Computed values

| Compound | System | Functional | Remark | Peak total electron-impact ionization cross section [Å²] | Electron energy at the peak of the ionization cross section [eV] |
|---|---|---|---|---|---|
| gaseous SnMe3(tBu) | name: (tert-butyl)trimethyltin | binary-encounter-Bethe (BEB) theory on Hartree-Fock orbitals with an ωB97M-V threshold | not checked against measurements | 23.6 | 70 |
| gaseous Sb(NH2) | name: amidoantimony | binary-encounter-Bethe (BEB) theory on Hartree-Fock orbitals with an ωB97M-V threshold | not checked against measurements; a ground state's spin is unsure | 7.55 | 58 |
| gaseous Te(tBu)F | name: (tert-butyl)fluorotellurium | binary-encounter-Bethe (BEB) theory on Hartree-Fock orbitals with an ωB97M-V threshold | not checked against measurements | 15.8 | 74 |
| gaseous SnBrI | name: bromoiodotin | binary-encounter-Bethe (BEB) theory on Hartree-Fock orbitals with an ωB97M-V threshold | not checked against measurements | 13.6 | 54 |